First-principles data

crystal & space group & theory & net magnetization [μB/atom] \\
\hline
hexagonal Ti$_{3}$Co$_{3}$BeB$_{2}$ & P$\bar{6}$2m & PBEsol & 0.00 \\